First-principles data

Meep, on r²SCAN+U with the gap of HSE06 run on rutile TiO₂, gap: HSE06, wavelength: 232, period: 94, width: 28, height: 140 finished: wire-grid extinction ratio at 232 nm = 48.3 dB, wire-grid transmittance at 232 nm = 42 %